Simulation summary

Formula	Space group	Method	ΔHf [eV atom⁻¹]
MgRh2As	P4/mmm	r2SCAN	-0.5
B17H17S2	P-1	r²SCAN+rVV10	-0.1